First-principles data

[PET-OMat-S+D3(BJ) (machine-learned potential)] SbO2F in Cc: lowest zone-center optical phonon frequency (negative if imaginary) = 161.1 1/cm
[rev-vdW-DF2] CuSr2N2 in I4/mmm: mean density of states in a window of roughly ±0.2 eV centred on EF = 0.744 states/eV per atom
[r2SCAN] AgGaGeSeS3 in P1: ΔHf = -0.53 eV/atom
[PBEsol] Zr4NiCu in P4/mmm: average volume per atom = 18.3 Å3/atom